Calculated properties

Crystal	Symmetry	Method	Result
titanium arsenide (TiAs)	P63/mmc, #194	DFT (r2SCAN)	average second-order on-site IFC of Ti atoms 147 N/m; average second-order on-site IFC of As atoms 183 N/m
YBiO3	C2/c, #15	DFT (r2SCAN)	average second-order on-site IFC of Y atoms 224 N/m; average second-order on-site IFC of Bi atoms 247 N/m; average second-order on-site IFC of O atoms 153 N/m
Ga2AlCrSe6	C2/c, #15	DFT (r2SCAN)	average second-order on-site IFC of Ga atoms 149 N/m; average second-order on-site IFC of Al atoms 107 N/m; average second-order on-site IFC of Cr atoms 156 N/m; average second-order on-site IFC of Se atoms 130 N/m
Zn4(P2S6)3	C2/m, #12	r2SCAN+rVV10	average second-order on-site IFC of Zn atoms 110 N/m; average second-order on-site IFC of P atoms 375 N/m; average second-order on-site IFC of S atoms 169 N/m
Cu2WO5	C2/m	DFT (r2SCAN)	average second-order on-site IFC of Cu atoms 180 N/m; average second-order on-site IFC of W atoms 1018 N/m; average second-order on-site IFC of O atoms 258 N/m
nickel sulphate (NiSO4)	Pmn21, #31	r2SCAN+U	average second-order on-site IFC of Ni atoms 161 N/m; average second-order on-site IFC of S atoms 1223 N/m; average second-order on-site IFC of O atoms 374 N/m
Mn2Co21B6	Fm-3m, #225	DFT (r2SCAN)	average second-order on-site IFC of Mn atoms 140 N/m; average second-order on-site IFC of Co atoms 177 N/m; average second-order on-site IFC of B atoms 158 N/m
cotunnite hafnium dioxide	Pnma, #62	DFT (r2SCAN)	average second-order on-site IFC of Hf atoms 361 N/m; average second-order on-site IFC of O atoms 241 N/m
Ba3CaRu2O9	P-3m1, #164	DFT (r2SCAN)	average second-order on-site IFC of Ba atoms 92 N/m; average second-order on-site IFC of Ca atoms 185 N/m; average second-order on-site IFC of Ru atoms 538 N/m; average second-order on-site IFC of O atoms 174 N/m
lithium chloride (LiCl)	P63mc, #186	DFT (r2SCAN)	average second-order on-site IFC of Li atoms 45 N/m; average second-order on-site IFC of Cl atoms 56 N/m
CaPt(BO3)2	R-3, #148	DFT (r2SCAN)	average second-order on-site IFC of Ca atoms 128 N/m; average second-order on-site IFC of Pt atoms 723 N/m; average second-order on-site IFC of B atoms 608 N/m; average second-order on-site IFC of O atoms 359 N/m
K5AgBi2	R-3m, #166	r2SCAN+rVV10	average second-order on-site IFC of K atoms 22 N/m; average second-order on-site IFC of Ag atoms 60 N/m; average second-order on-site IFC of Bi atoms 58 N/m
Sr2CaSe3	Immm, #71	r2SCAN+rVV10	average second-order on-site IFC of Sr atoms 84 N/m; average second-order on-site IFC of Ca atoms 66 N/m; average second-order on-site IFC of Se atoms 79 N/m
NiCoCrO4	P4122, #91	r2SCAN+U	average second-order on-site IFC of Ni atoms 233 N/m; average second-order on-site IFC of Co atoms 240 N/m; average second-order on-site IFC of Cr atoms 360 N/m; average second-order on-site IFC of O atoms 214 N/m
Fe2F5·2H2O	C2/c, #15	r2SCAN+U	average second-order on-site IFC of Fe atoms 260 N/m; average second-order on-site IFC of O atoms 603 N/m; average second-order on-site IFC of H atoms 282 N/m; average second-order on-site IFC of F atoms 111 N/m
Y2Co(SO4)2(TeO3)2	P-1, #2	r2SCAN+U	average second-order on-site IFC of Y atoms 218 N/m; average second-order on-site IFC of Co atoms 191 N/m; average second-order on-site IFC of Te atoms 488 N/m; average second-order on-site IFC of S atoms 1231 N/m; average second-order on-site IFC of O atoms 302 N/m